Relaxed structures from a DFT study of interstitial Si at the 90° Shockley partial in Si (Fd-3m)

They can include metastable forms and reference structures, such as a clean host or a free molecule. Learned potentials proposed many of the starting structures, and made any amorphous part.

The defect in the dipole's cell (Si577, charge -2), relaxed in r2SCAN:
577
Lattice="18.8433 -18.9121 -0.0004 21.0148 18.9121 -0.0003 0 0 15.3992" pbc="T T T"
Si 16.542 -15.356 0.041
Si 16.45 -12.994 0.019
Si 23.083 -12.996 0.042
Si 18.665 -12.21 0.026
Si 25.254 -12.162 0.044
Si 11.936 -9.85 0.013
Si 25.217 -9.831 0.005
Si 7.478 -6.669 0.037
Si 9.705 -5.794 0.036
Si 35.336 2.768 0.025
Si 30.746 5.743 0.024
Si 32.948 6.672 0.019
Si 26.259 9.046 0.006
Si 28.5 9.842 0.017
Si 21.755 12.207 0.02
Si 17.333 13.007 0.014
Si 23.972 12.992 0.034
Si 17.234 15.358 0.041
Si 21.012 -16.155 0.073
Si 9.696 -3.377 0.06
Si 5.071 -2.753 0.088
Si 31.717 -2.847 0.123
Si 37.896 -0.391 0.085
Si 2.498 0.401 0.146
Si 35.604 0.399 0.084
Si 8.65 2.9 0.128
Si 4.343 3.565 0.088
Si 23.875 15.352 0.064
Si 19.411 16.166 0.05
Si 4.751 -0.395 0.234
Si 9.097 0.621 0.525
Si 31.002 -0.691 0.757
Si 11.36 0.632 1.429
Si 28.842 -0.69 1.731
Si 15.732 -0.396 1.715
Si 13.143 -3.476 1.829
Si 15.44 -2.742 1.836
Si 17.989 0.395 1.796
Si 18.28 2.745 1.84
Si 11.776 2.914 1.791
Si 13.99 3.601 1.817
Si 13.088 -13.017 1.943
Si 15.315 -12.213 1.942
Si 21.933 -9.858 1.927
Si 15.289 -9.842 1.916
Si 28.516 -9.795 1.889
Si 17.519 -9.059 1.917
Si 24.126 -9.058 1.928
Si 10.811 -9.033 1.939
Si 30.728 -6.788 1.895
Si 17.548 -6.696 1.886
Si 24.129 -6.722 1.902
Si 26.328 -5.967 1.892
Si 32.91 -5.981 1.948
Si 13.079 -5.857 1.877
Si 19.777 -5.907 1.891
Si 26.346 -3.645 1.884
Si 19.879 -3.548 1.865
Si 28.542 -2.98 1.889
Si 22.108 -2.745 1.877
Si 22.337 -0.391 1.861
Si 24.568 0.405 1.881
Si 24.953 2.741 1.882
Si 31.939 2.654 1.947
Si 20.517 3.547 1.863
Si 27.259 3.478 1.876
Si 14.053 5.94 1.857
Si 20.632 5.906 1.884
Si 27.345 5.856 1.912
Si 29.609 6.614 1.925
Si 16.258 6.713 1.869
Si 22.868 6.694 1.898
Si 9.686 6.802 1.875
Si 29.608 9.015 1.943
Si 16.276 9.059 1.893
Si 22.901 9.057 1.919
Si 11.901 9.81 1.889
Si 25.134 9.839 1.932
Si 18.477 9.854 1.91
Si 18.438 12.208 1.933
Si 20.638 13.002 1.944
Si 17.694 -16.145 1.969
Si 19.891 -15.355 1.988
Si 19.783 -13.001 1.956
Si 21.979 -12.209 1.961
Si 10.824 -6.629 1.95
Si 6.321 -5.894 1.966
Si 32.841 -3.654 1.99
Si 6.249 -3.521 2
Si 34.974 -2.764 1.973
Si 8.468 -2.652 2.019
Si 1.412 -0.402 2.045
Si 39.015 0.406 1.996
Si 5.444 2.767 2.023
Si 34.164 3.523 1.951
Si 7.57 3.662 2.04
Si 7.509 5.993 1.975
Si 25.109 12.21 1.955
Si 20.536 15.359 1.968
Si 22.735 16.148 1.989
Si 34.592 -0.416 2.061
Si 5.82 0.421 2.182
Si 32.322 0.338 2.309
Si 8.095 -0.313 2.38
Si 12.368 -0.303 3.427
Si 14.658 0.408 3.611
Si 12.02 -2.646 3.743
Si 19.051 -0.399 3.741
Si 28.004 0.282 3.721
Si 14.993 2.752 3.736
Si 10.774 3.762 3.742
Si 18.635 -9.844 3.846
Si 14.164 -9.052 3.838
Si 20.848 -9.052 3.848
Si 27.419 -9.048 3.82
Si 14.191 -6.671 3.807
Si 20.873 -6.694 3.821
Si 27.416 -6.73 3.818
Si 29.637 -6.053 3.818
Si 16.443 -5.904 3.806
Si 23.085 -5.892 3.825
Si 29.629 -3.75 3.81
Si 16.54 -3.541 3.77
Si 23.177 -3.536 3.808
Si 18.797 -2.752 3.786
Si 25.395 -2.751 3.809
Si 25.709 -0.404 3.754
Si 21.296 0.408 3.784
Si 28.384 2.642 3.793
Si 21.598 2.758 3.792
Si 17.215 3.543 3.764
Si 23.862 3.543 3.807
Si 17.322 5.901 3.793
Si 23.973 5.906 3.824
Si 10.78 6.066 3.787
Si 12.999 6.745 3.789
Si 19.54 6.698 3.81
Si 26.232 6.668 3.837
Si 13 9.065 3.813
Si 19.571 9.056 3.832
Si 15.201 9.83 3.83
Si 21.788 9.847 3.845
Si 21.014 -16.153 3.919
Si 16.56 -15.349 3.889
Si 16.46 -12.989 3.869
Si 23.086 -12.993 3.892
Si 18.674 -12.203 3.875
Si 25.257 -12.158 3.895
Si 11.927 -9.856 3.863
Si 25.223 -9.826 3.857
Si 7.474 -6.662 3.889
Si 9.703 -5.792 3.886
Si 9.694 -3.376 3.91
Si 31.768 -2.88 3.922
Si 5.072 -2.752 3.934
Si 37.98 -0.391 3.93
Si 35.735 0.406 3.93
Si 35.363 2.761 3.878
Si 30.728 3.374 3.86
Si 4.345 3.566 3.937
Si 30.716 5.788 3.866
Si 32.949 6.657 3.87
Si 26.257 9.048 3.858
Si 28.496 9.852 3.866
Si 15.171 12.159 3.859
Si 21.755 12.208 3.866
Si 17.343 12.999 3.862
Si 23.972 12.993 3.881
Si 17.249 15.351 3.885
Si 23.876 15.353 3.91
Si 19.427 16.159 3.897
Si 2.499 0.402 3.977
Si 8.649 2.899 3.978
Si 4.751 -0.395 4.073
Si 31.364 -0.59 4.275
Si 9.093 0.62 4.375
Si 11.356 0.631 5.281
Si 29.18 -0.59 5.551
Si 15.725 -0.395 5.566
Si 17.979 0.399 5.649
Si 11.774 2.913 5.642
Si 28.52 -9.792 5.74
Si 17.554 -6.691 5.736
Si 13.078 -5.856 5.727
Si 19.785 -5.899 5.742
Si 26.373 -5.904 5.741
Si 26.445 -3.562 5.732
Si 13.14 -3.475 5.678
Si 19.889 -3.54 5.716
Si 28.67 -2.876 5.729
Si 15.437 -2.742 5.686
Si 22.123 -2.736 5.73
Si 22.409 -0.387 5.694
Si 24.679 0.394 5.704
Si 18.275 2.749 5.692
Si 24.975 2.743 5.726
Si 20.514 3.55 5.715
Si 27.284 3.46 5.737
Si 13.988 3.6 5.668
Si 14.053 5.939 5.709
Si 20.63 5.908 5.735
Si 16.26 6.703 5.725
Si 22.866 6.697 5.749
Si 9.688 6.803 5.725
Si 11.903 9.819 5.74
Si 17.71 -16.139 5.819
Si 19.904 -15.346 5.836
Si 13.103 -13.015 5.795
Si 19.795 -12.99 5.805
Si 15.327 -12.206 5.791
Si 21.991 -12.194 5.81
Si 15.295 -9.837 5.767
Si 21.951 -9.839 5.777
Si 17.525 -9.053 5.767
Si 10.813 -9.03 5.792
Si 24.146 -9.029 5.778
Si 30.734 -6.777 5.75
Si 24.167 -6.684 5.752
Si 10.823 -6.626 5.8
Si 32.924 -5.988 5.784
Si 6.318 -5.888 5.817
Si 32.869 -3.664 5.816
Si 35.001 -2.763 5.813
Si 39.075 0.416 5.843
Si 31.983 2.658 5.797
Si 34.198 3.527 5.804
Si 27.343 5.845 5.759
Si 7.511 5.994 5.826
Si 29.599 6.625 5.786
Si 16.283 9.045 5.753
Si 29.607 9.029 5.792
Si 22.899 9.06 5.77
Si 25.132 9.842 5.783
Si 18.48 9.85 5.761
Si 18.446 12.203 5.782
Si 25.106 12.214 5.806
Si 20.645 12.998 5.795
Si 20.545 15.354 5.818
Si 22.742 16.148 5.839
Si 6.245 -3.517 5.851
Si 8.465 -2.651 5.869
Si 1.45 -0.399 5.894
Si 34.737 -0.4 5.886
Si 5.443 2.768 5.873
Si 7.57 3.663 5.889
Si 32.5 0.334 6.009
Si 5.812 0.42 6.031
Si 8.088 -0.313 6.229
Si 12.363 -0.304 7.278
Si 14.652 0.408 7.462
Si 16.541 -3.539 7.618
Si 18.799 -2.75 7.632
Si 12.017 -2.647 7.594
Si 19.067 -0.398 7.576
Si 25.807 -0.374 7.612
Si 28.177 0.272 7.611
Si 21.322 0.405 7.607
Si 14.991 2.751 7.586
Si 21.606 2.757 7.636
Si 17.213 3.545 7.618
Si 10.773 3.762 7.593
Si 10.781 6.067 7.638
Si 12.998 6.748 7.639
Si 16.578 -15.341 7.74
Si 16.471 -12.982 7.72
Si 23.09 -12.988 7.742
Si 18.683 -12.195 7.725
Si 25.26 -12.151 7.744
Si 11.932 -9.851 7.714
Si 18.644 -9.836 7.696
Si 25.23 -9.816 7.706
Si 14.168 -9.048 7.688
Si 20.857 -9.042 7.697
Si 27.424 -9.034 7.668
Si 7.472 -6.659 7.737
Si 14.193 -6.668 7.656
Si 20.887 -6.684 7.669
Si 27.428 -6.712 7.667
Si 29.644 -6.022 7.67
Si 16.445 -5.902 7.654
Si 23.101 -5.876 7.673
Si 9.702 -5.791 7.737
Si 29.671 -3.714 7.67
Si 23.212 -3.52 7.652
Si 31.817 -2.868 7.732
Si 25.434 -2.715 7.653
Si 28.417 2.642 7.66
Si 35.39 2.764 7.733
Si 30.749 3.385 7.697
Si 23.872 3.54 7.652
Si 30.728 5.796 7.71
Si 17.322 5.902 7.651
Si 23.973 5.904 7.672
Si 19.54 6.698 7.662
Si 26.231 6.664 7.686
Si 32.959 6.664 7.719
Si 26.257 9.047 7.705
Si 13.001 9.069 7.664
Si 19.572 9.056 7.686
Si 15.202 9.835 7.681
Si 21.788 9.847 7.698
Si 28.494 9.855 7.718
Si 15.173 12.166 7.707
Si 21.755 12.207 7.721
Si 17.35 12.995 7.71
Si 23.972 12.994 7.735
Si 17.259 15.346 7.73
Si 19.438 16.157 7.745
Si 21.018 -16.149 7.771
Si 9.691 -3.375 7.761
Si 5.071 -2.751 7.789
Si 31.376 -0.573 7.808
Si 38.051 -0.387 7.774
Si 2.504 0.405 7.841
Si 35.839 0.42 7.766
Si 8.647 2.899 7.828
Si 4.348 3.571 7.787
Si 23.876 15.354 7.764
Si 4.753 -0.393 7.932
Si 9.088 0.62 8.226
Si 11.352 0.631 9.132
Si 15.73 -0.395 9.41
Si 13.141 -3.474 9.527
Si 15.437 -2.741 9.534
Si 22.403 -0.387 9.529
Si 17.988 0.397 9.487
Si 24.663 0.396 9.521
Si 32.608 0.355 9.484
Si 18.28 2.746 9.539
Si 11.773 2.912 9.492
Si 13.987 3.6 9.518
Si 13.11 -13.008 9.646
Si 15.331 -12.201 9.64
Si 15.298 -9.833 9.617
Si 21.954 -9.835 9.626
Si 28.521 -9.787 9.588
Si 17.528 -9.051 9.615
Si 10.814 -9.028 9.642
Si 24.15 -9.022 9.626
Si 30.734 -6.765 9.599
Si 17.556 -6.689 9.584
Si 24.174 -6.675 9.601
Si 10.824 -6.624 9.649
Si 32.923 -5.973 9.629
Si 13.079 -5.855 9.576
Si 19.787 -5.898 9.587
Si 26.38 -5.889 9.589
Si 19.894 -3.539 9.559
Si 26.461 -3.543 9.581
Si 28.686 -2.842 9.591
Si 22.129 -2.736 9.569
Si 29.25 -0.556 9.593
Si 24.976 2.741 9.575
Si 32 2.66 9.602
Si 20.518 3.549 9.56
Si 27.284 3.463 9.586
Si 27.346 5.847 9.607
Si 14.052 5.94 9.559
Si 20.632 5.908 9.585
Si 29.602 6.629 9.63
Si 16.256 6.714 9.58
Si 22.869 6.694 9.6
Si 9.688 6.808 9.574
Si 29.609 9.03 9.639
Si 16.276 9.061 9.613
Si 22.9 9.058 9.622
Si 11.903 9.828 9.589
Si 25.134 9.838 9.634
Si 18.479 9.851 9.613
Si 18.442 12.203 9.636
Si 20.641 13 9.649
Si 17.716 -16.136 9.674
Si 19.908 -15.343 9.689
Si 19.797 -12.987 9.657
Si 21.993 -12.19 9.66
Si 6.319 -5.892 9.67
Si 32.871 -3.649 9.655
Si 6.245 -3.519 9.704
Si 35.01 -2.765 9.653
Si 8.464 -2.651 9.721
Si 34.803 -0.399 9.676
Si 39.074 0.418 9.72
Si 5.442 2.769 9.725
Si 34.207 3.536 9.651
Si 7.569 3.664 9.741
Si 7.511 5.996 9.675
Si 25.108 12.21 9.658
Si 20.542 15.355 9.675
Si 22.739 16.149 9.694
Si 1.448 -0.398 9.761
Si 5.81 0.421 9.889
Si 8.087 -0.313 10.084
Si 12.369 -0.304 11.127
Si 31.383 -0.537 11.163
Si 14.66 0.407 11.309
Si 12.02 -2.647 11.444
Si 19.06 -0.4 11.419
Si 27.956 0.299 11.406
Si 21.308 0.406 11.443
Si 14.994 2.751 11.435
Si 10.774 3.764 11.442
Si 18.639 -9.839 11.545
Si 14.168 -9.046 11.537
Si 20.851 -9.048 11.545
Si 27.422 -9.034 11.515
Si 14.194 -6.668 11.505
Si 20.877 -6.691 11.517
Si 27.422 -6.713 11.515
Si 29.641 -6.022 11.524
Si 16.445 -5.901 11.502
Si 23.088 -5.889 11.52
Si 29.651 -3.714 11.523
Si 16.542 -3.539 11.465
Si 23.191 -3.535 11.499
Si 18.799 -2.752 11.476
Si 31.781 -2.818 11.541
Si 25.407 -2.743 11.501
Si 25.685 -0.396 11.465
Si 28.388 2.641 11.521
Si 21.604 2.756 11.484
Si 30.726 3.38 11.508
Si 17.216 3.542 11.465
Si 23.869 3.537 11.5
Si 30.727 5.787 11.546
Si 17.323 5.9 11.498
Si 23.977 5.901 11.523
Si 10.781 6.069 11.486
Si 12.999 6.75 11.488
Si 19.54 6.699 11.512
Si 26.238 6.659 11.54
Si 13 9.071 11.511
Si 19.571 9.057 11.537
Si 21.788 9.847 11.548
Si 15.191 9.864 11.541
Si 21.014 -16.151 11.627
Si 16.568 -15.345 11.589
Si 16.465 -12.984 11.571
Si 23.087 -12.99 11.592
Si 18.677 -12.199 11.575
Si 25.258 -12.153 11.593
Si 11.932 -9.851 11.563
Si 25.227 -9.818 11.555
Si 7.476 -6.667 11.589
Si 9.704 -5.793 11.587
Si 9.694 -3.376 11.611
Si 5.07 -2.752 11.641
Si 38.001 -0.386 11.636
Si 35.769 0.416 11.639
Si 35.377 2.768 11.587
Si 4.345 3.569 11.64
Si 32.956 6.666 11.567
Si 26.26 9.042 11.556
Si 28.5 9.844 11.573
Si 15.15 12.206 11.576
Si 21.754 12.208 11.573
Si 17.341 12.998 11.561
Si 23.971 12.993 11.586
Si 17.249 15.345 11.58
Si 23.873 15.354 11.617
Si 19.425 16.161 11.6
Si 2.494 0.403 11.707
Si 8.649 2.9 11.678
Si 4.747 -0.394 11.79
Si 9.094 0.621 12.075
Si 32.467 0.396 13.02
Si 11.358 0.631 12.98
Si 15.734 -0.396 13.26
Si 17.992 0.395 13.338
Si 11.776 2.913 13.341
Si 28.52 -9.787 13.435
Si 30.73 -6.772 13.446
Si 17.555 -6.687 13.433
Si 24.141 -6.709 13.45
Si 13.08 -5.857 13.426
Si 19.781 -5.901 13.436
Si 26.341 -5.938 13.44
Si 26.4 -3.608 13.431
Si 13.143 -3.476 13.377
Si 19.882 -3.544 13.407
Si 28.61 -2.917 13.447
Si 15.441 -2.742 13.384
Si 22.11 -2.742 13.415
Si 28.749 -0.595 13.407
Si 22.351 -0.389 13.379
Si 24.587 0.398 13.377
Si 18.281 2.744 13.388
Si 24.961 2.735 13.427
Si 31.987 2.681 13.388
Si 20.518 3.546 13.409
Si 27.268 3.464 13.441
Si 13.989 3.6 13.367
Si 14.053 5.939 13.406
Si 20.633 5.906 13.434
Si 16.257 6.712 13.425
Si 22.869 6.693 13.448
Si 9.688 6.808 13.422
Si 11.905 9.823 13.436
Si 17.695 -16.143 13.526
Si 19.892 -15.353 13.541
Si 13.112 -12.978 13.5
Si 19.785 -12.998 13.507
Si 15.331 -12.188 13.489
Si 21.981 -12.204 13.511
Si 21.938 -9.853 13.476
Si 15.303 -9.824 13.466
Si 10.813 -9.034 13.492
Si 17.528 -9.046 13.464
Si 24.131 -9.047 13.476
Si 10.825 -6.63 13.499
Si 6.321 -5.894 13.518
Si 32.883 -5.888 13.491
Si 32.804 -3.524 13.532
Si 34.991 -2.771 13.505
Si 34.637 -0.435 13.502
Si 34.2 3.576 13.487
Si 27.353 5.842 13.465
Si 7.511 5.996 13.524
Si 29.62 6.596 13.496
Si 29.615 9.004 13.493
Si 16.276 9.058 13.454
Si 22.901 9.057 13.47
Si 25.135 9.838 13.482
Si 18.476 9.856 13.463
Si 18.437 12.211 13.488
Si 25.109 12.21 13.506
Si 20.637 13.003 13.499
Si 20.533 15.359 13.526
Si 22.733 16.149 13.545
Si 6.248 -3.52 13.553
Si 8.467 -2.652 13.57
Si 1.416 -0.402 13.62
Si 39.022 0.408 13.585
Si 5.444 2.768 13.575
Si 7.571 3.664 13.59
Si 5.817 0.421 13.738
Si 8.093 -0.313 13.932
Si 30.575 0.5 14.279
Si 12.372 -0.305 14.976
Si 14.662 0.407 15.16
Si 23.153 -3.558 15.347
Si 16.543 -3.539 15.317
Si 18.8 -2.751 15.33
Si 12.022 -2.647 15.293
Si 19.057 -0.399 15.279
Si 25.53 -0.429 15.341
Si 27.736 0.29 15.319
Si 21.301 0.407 15.312
Si 14.995 2.751 15.284
Si 21.601 2.756 15.337
Si 30.71 3.253 15.346
Si 17.217 3.541 15.313
Si 10.775 3.764 15.291
Si 17.324 5.898 15.344
Si 10.781 6.07 15.335
Si 13 6.747 15.336
Si 18.628 -9.85 15.395
Si 20.84 -9.061 15.397
Si 27.413 -9.055 15.366
Si 14.169 -9.043 15.387
Si 14.197 -6.666 15.356
Si 20.861 -6.705 15.367
Si 27.402 -6.739 15.364
Si 29.622 -6.064 15.368
Si 16.447 -5.9 15.353
Si 23.068 -5.909 15.371
Si 29.606 -3.766 15.381
Si 25.36 -2.78 15.35
Si 28.365 2.606 15.357
Si 23.864 3.541 15.351
Si 23.977 5.903 15.372
Si 19.54 6.697 15.36
Si 26.235 6.665 15.385
Si 12.999 9.068 15.359
Si 19.571 9.056 15.384
Si 21.788 9.847 15.396
Si 15.189 9.863 15.373
Si 15.147 12.205 15.397
